Calculated properties

Compound & Symmetry & Method & Average distance from the Sr site to its 8 nearest neighbors [Å] \\
\hline
SrCaC4N4S4 & C2 & HSE06 & 2.934 \\